When HfNb2Pd15Si3 [#65] is calculated with PET-OMAD-S (machine-learned potential), the bulk modulus K is 189 GPa. We ran MACE-MPA-0 (machine-learned potential) on Sc5Bi3SbTe [Cm] and found that its bulk modulus K is 61 GPa. We ran Stillinger-Weber (force field) on Cd2HgSSe2 [#36] and found that its bulk modulus K is 57 GPa. When CrNb2V [#5] is calculated with DFT (PBEsol), the bulk modulus K is 200 GPa. When BNi2Pt [#63] is calculated with DFT (PBEsol), the bulk modulus K is 254 GPa. When CuRuZn2 [#225] is calculated with DFT (PBEsol), the bulk modulus K is 175 GPa. We ran PET-OMAD-S (machine-learned potential) on Al4Cu2Ir [#65] and found that its bulk modulus K is 134 GPa. When SbSiTi [#129] is calculated with DFT (PBEsol), the bulk modulus K is 121 GPa.